Calculated properties

1. 4H-SiC in P63mc, hexagonal, (0001)-plane biaxial strain: +0.75%: CHGNet 0.3.0+D3(BJ) (machine-learned potential) strain energy Es 1.236 meV atom⁻¹, mean in-plane stress σ∥ (positive = tensile) 2.553 GPa
2. In2TeSe, sheet, +2.25% biaxial strain in its plane: PBEsol strain energy Es 6.542 meV atom⁻¹, mean in-plane stress (σxx + σyy)/2 (negative in compression) 1.256 N/m
3. tetragonal Cu3Co3Fe2 in P4mm, tetragonal, (001)-plane biaxial strain: +1.2%: SevenNet-0 (machine-learned potential) strain energy Es 1.237 meV atom⁻¹, mean in-plane stress σ∥ (positive = tensile) 1.413 GPa
4. zinc-blende ZnS, (111)-plane biaxial strain: +0.5%: CHGNet 0.3.0 (machine-learned potential) strain energy Es 0.229 meV atom⁻¹, mean in-plane stress σ∥ (positive = tensile) 0.416 GPa
5. Ba4FeNiO8 in Pc, +0.75% biaxial strain in the (001) plane: CHGNet 0.3.0 (machine-learned potential) strain energy Es 0.429 meV atom⁻¹, mean in-plane stress σ∥ (positive = tensile) 0.507 GPa
6. rhombohedral GeSb2Te4 in R-3m, rhombohedral, (10-10)-plane biaxial strain: +0.5%: PBEsol strain energy Es 0.274 meV atom⁻¹, mean in-plane stress σ∥ (positive = tensile) 0.307 GPa
7. monoclinic Sn2GeSi3N8 in Pm, monoclinic, -3% equibiaxial strain in (001), other strain components zero: PBEsol strain energy Es 30.02 meV atom⁻¹, mean in-plane stress σ∥ (positive = tensile) -13.13 GPa
8. cubic perovskite TiBaO3, +2.4% equibiaxial strain in (001), other strain components zero: PBE strain energy Es 16.51 meV atom⁻¹, mean in-plane stress σ∥ (positive = tensile) 7.960 GPa
9. tetragonal VTiO4 in P-421m, tetragonal, (100)-plane biaxial strain: -3%: PBEsol (remark: doubtful) strain energy Es 16.99 meV atom⁻¹
10. triclinic Sn3PtP2 in P1, triclinic, -2.4% equibiaxial strain in (001), other strain components zero: PET-MAD-S 1.6 (machine-learned potential) strain energy Es 17.09 meV atom⁻¹, mean in-plane stress σ∥ (positive = tensile) -5.206 GPa
11. delafossite PdCoO2 in R-3m, +2% biaxial strain in the (0001) plane: LDA strain energy Es 9.317 meV atom⁻¹, mean in-plane stress σ∥ (positive = tensile) 7.685 GPa
12. monoclinic Sn3TiS4Se4 in C2/m, monoclinic, [001] axis strained uniaxially by +2.4%: r2SCAN strain energy Es 3.236 meV atom⁻¹, σ_uniaxial (tensile > 0) 1.778 GPa
13. orthorhombic Al4Ni2TaTi in Pmm2, orthorhombic, under +0.75% shear between [001] and [010]: revTPSS (remark: doubtful: it includes the strain energy of another functional's geometry) strain energy Es 0.062 meV atom⁻¹
14. zinc-blende GaN in F-43m, +2.4% biaxial strain in the (001) plane: PBE+D3(BJ)-ATM strain energy Es 9.850 meV atom⁻¹, mean in-plane stress σ∥ (positive = tensile) 5.547 GPa
15. GeScSbTe4 in I-4m2, +0.75% uniaxial strain along [001]: PBE strain energy Es 0.481 meV atom⁻¹, σ_uniaxial (tensile > 0) 0.692 GPa
16. In3GaN4 in P3m1, -1% biaxial strain in the (0001) plane: GFN1-xTB (tight binding) strain energy Es 1.448 meV atom⁻¹, mean in-plane stress σ∥ (positive = tensile) -1.461 GPa
17. Mg2GaVP4 in I-4, +2% biaxial strain in the (100) plane: PET-OMAD-S (machine-learned potential) strain energy Es 3.450 meV atom⁻¹, mean in-plane stress σ∥ (positive = tensile) 1.260 GPa
18. double perovskite TiCa2SiO6, (001)-plane biaxial strain: +1.5%: PBEsol strain energy Es 5.555 meV atom⁻¹, mean in-plane stress σ∥ (positive = tensile) 5.740 GPa
19. artroeite (H2PbAlO2F3), (001)-plane biaxial strain: +2.4%: CHGNet 0.3.0 (machine-learned potential) strain energy Es 3.021 meV atom⁻¹, mean in-plane stress σ∥ (positive = tensile) 1.675 GPa
20. antiperovskite SnCa3O, under +2.25% shear between [001] and [110]: SevenNet-l3i5 (machine-learned potential) strain energy Es 1.279 meV atom⁻¹, shear stress τ 0.800 GPa
21. tetragonal BiPrTe2Cl2 in P4mm, tetragonal, uniaxial ε_[110] = +1%, ε⊥ = 0: PBE+D3(BJ) (remark: doubtful: the cells may be in different spin or electronic states, so their differences needn't come from the stated change) strain energy Es -19.75 meV atom⁻¹, σ_uniaxial (tensile > 0) 1.020 GPa
22. h-BN in P63/mmc, hexagonal, under +3.38% shear between [1-100] and [11-20]: rev-vdW-DF2 strain energy Es 10.88 meV atom⁻¹, shear stress τ 11.56 GPa
23. orthorhombic V3NbO8 in Cmmm, orthorhombic, under +2.25% shear between [001] and [100]: PET-OMat-S (machine-learned potential) strain energy Es 1.632 meV atom⁻¹, shear stress τ 2.147 GPa
24. trigonal ordered GaSe0.5S0.5 in P3m1, trigonal, [1-100] axis strained uniaxially by +1%: PBE+D3(BJ) strain energy Es 0.571 meV atom⁻¹, σ_uniaxial (tensile > 0) 0.904 GPa